When Cu segregant at the Ti-terminated Mo(110)/TiN(111) coincidence interface (lowest-energy site, one solute atom per 0.98 nm², 14:13 surface unit cell match, twist angle 0.8°, TiN strain 0.2% and -2.7%) is calculated with DFT-r2SCAN (remark: an idealized interface, with no sites tried inside the TiN), the shortest Cu–Ti interatomic distance involving the solute is 2.68 Å, the shortest Cu–Mo interatomic distance involving the solute is 2.68 Å, the shortest Cu–N interatomic distance involving the solute is 3.50 Å, the Bader partial charge of the Cu impurity atom is -0.63 e, the Hirshfeld magnetic moment on the Cu solute atom is 0.00 μ_B and the Voronoi volume of the Cu solute is 16.0 Å3.